Calculations on Be₄OF₆ (#216) with DFT (PBE) yield a theoretical density of 2.43 g/cm^3, a decomposition energy (negative if stable) of 77 meV per atom and a cohesive energy per atom of 5.35 eV per atom. With r²SCAN+rVV10, we obtain for ordered Rb₀.₂₅K₀.₇₅Cl (#221) a theoretical density of 2.26 g/cm^3, a decomposition energy (negative if stable) of 10 meV per atom and a cohesive energy per atom of 3.38 eV per atom. Experimentally, Rb0.25K0.75Cl (alloy, rock salt, Fm-3m) has a density of 2.218 g/cm³ (300 K, X-ray density). Calculations on orthorhombic bismuth manganite with DFT (r2SCAN) yield a theoretical density of 8.58 g/cm^3, a decomposition energy (negative if stable) of 46 meV per atom and a cohesive energy per atom of 4.47 eV per atom. As measured, BiMnO3 (perovskite) has a density of 8.43 g/cm³ (from unit-cell volume). With r²SCAN+rVV10, we obtain for In₂ZrBr₆ (#225) a theoretical density of 4.69 g/cm^3, a decomposition energy (negative if stable) of 20 meV per atom and a cohesive energy per atom of 3.46 eV per atom. With DFT (r2SCAN), we obtain for Na2MgF4 (P21/c) a theoretical density of 2.83 g/cm^3 and a cohesive energy per atom of 4.38 eV per atom. With DFT (r2SCAN), we obtain for GdCo₂P₂ (#139) a theoretical density of 8.01 g/cm^3, a decomposition energy (negative if stable) of -19 meV per atom, a cohesive energy per atom of 5.06 eV per atom and an electronic DOS g(EF) of 0.30 per eV per atom. With DFT (r2SCAN), we obtain for Rb₃IO₅ (#63) a theoretical density of 4.40 g/cm^3, a decomposition energy (negative if stable) of -51 meV per atom and a cohesive energy per atom of 3.20 eV per atom. Calculations on LiCrTiO4 (Imma) with DFT (r2SCAN) yield a theoretical density of 3.97 g/cm^3, a decomposition energy (negative if stable) of -8 meV per atom and a cohesive energy per atom of 5.84 eV per atom. Calculations on K₂Fe₂F₁₃ (#2) with DFT (r2SCAN) yield a theoretical density of 2.95 g/cm^3, a decomposition energy (negative if stable) of 47 meV per atom and a cohesive energy per atom of 3.52 eV per atom. With r²SCAN+U, we obtain for Ni3PdO4 (R-3m) a theoretical density of 7.39 g/cm^3 and a decomposition energy (negative if stable) of 135 meV per atom. With DFT (r2SCAN), we obtain for TaFe₅Al₂ (#109) a theoretical density of 8.34 g/cm^3, a decomposition energy (negative if stable) of 92 meV per atom, a cohesive energy per atom of 4.95 eV per atom and an electronic DOS g(EF) of 0.51 per eV per atom. Calculations on CsBeHBr₂ (#19) with r²SCAN+rVV10 yield a theoretical density of 3.70 g/cm^3, a decomposition energy (negative if stable) of 30 meV per atom and a cohesive energy per atom of 3.22 eV per atom. With DFT (PBE), we obtain for LaIrIn (#189) a theoretical density of 10.46 g/cm^3, a decomposition energy (negative if stable) of -40 meV per atom, a cohesive energy per atom of 5.29 eV per atom and an electronic DOS g(EF) of 0.90 per eV per atom. Calculations on U₂RuC₂ (#139) with DFT (r2SCAN) yield a theoretical density of 13.40 g/cm^3, a cohesive energy per atom of 6.82 eV per atom and an electronic DOS g(EF) of 0.43 per eV per atom. Calculations on Tm5Al2Si (Cmcm) with DFT (r2SCAN) yield a theoretical density of 7.73 g/cm^3, a decomposition energy (negative if stable) of 32 meV per atom and an electronic DOS g(EF) of 0.84 per eV per atom. With r²SCAN+U, we obtain for Sr₂MnFeO₆ (#225) a theoretical density of 5.57 g/cm^3, a decomposition energy (negative if stable) of 26 meV per atom and an electronic DOS g(EF) of 0.31 per eV per atom.